Computed values

When FeCuN in No. 129 (at 12 GPa) is calculated with hybrid DFT (HSE06) (remark: without LO-TO splitting), the highest optical phonon frequency at Γ is 590 1/cm.

We ran BEEF-vdW on AgAlSnS4 in I-4 and found that its average volume per atom is 25.3 Å³ per atom.

We ran PET-OMat-S (machine-learned potential) on LaCoCu₂ in No. 160 and found that its softest optical mode frequency at q = 0 (negative if unstable) is 62.48 1/cm.

We ran DFT (r2SCAN) on CsBrF2 in R-3m (-0.75% biaxial strain in the (0001) plane) and found that its strain energy per atom is 0.255 meV per atom and its mean in-plane normal stress in the tension-positive convention is -0.234 GPa.

We ran DFT (LDA) on Cu₆S₂Se in No. 139 (remark: without LO-TO splitting) and found that its highest optical phonon frequency at Γ is 310 1/cm.

When MgAg₂SnTe₄ in No. 111 is calculated with DFT-PBEsol, the average volume per atom is 32.6 Å³ per atom.

When Cu2HgSiS4 in I-42m is calculated with DFT-PBEsol (remark: without LO-TO splitting), the highest optical phonon frequency at Γ is 500 1/cm.

We ran DFT (LDA) on CsNaO in No. 129 (remark: doubtful: it relaxed to a cell whose proportions differ from the given one's by over 8%) and found that its effective mass of electrons is 0.32 m_0.